Calculated properties

| formula | space group | system | functional | remark | result |
|---|---|---|---|---|---|
| RbK2ReO4 (rubidium potassium rhenium oxide) | I-4, tetragonal | +1.6% biaxial strain in the (001) plane | mTASK | - | calculated lowest direct bandgap 3.095 eV |
| NaCuGa2O4 | P-6m2 | - | DFT (PBEsol) | - | lowest Γ-point phonon frequency excluding acoustic modes (imaginary reported as negative) -133.8 cm⁻¹ |
| ZrCs2Br5Cl | Cm, monoclinic | - | WC | doubtful | electron effective mass 1.93 m_e |
| CsBeAs (cesium beryllium arsenide) | P-6m2, hexagonal | - | r2SCAN meta-GGA | - | lowest Γ-point phonon frequency excluding acoustic modes (imaginary reported as negative) 69.89 cm⁻¹; direction-averaged optical dielectric constant 6.593; isotropically averaged refractive index n(λ → ∞) 2.568 |